Computed values

Calculations on Co3Sn2Se2 (R-3m) (on the lattice of Co3Sn2S2) with PBEsol yield a density of states within about 0.2 eV of the Fermi level of 0.561 states/eV per atom, a spin polarisation near the Fermi level of 13.65 % and a largest spin moment on one atom of 0.225 μB. Calculations on the niobium molybdenum carbide Nb3Mo3C4 (P4mm) (external pressure of 5 GPa) with r2SCAN yield a density of states within about 0.2 eV of the Fermi level of 0.456 states/eV per atom.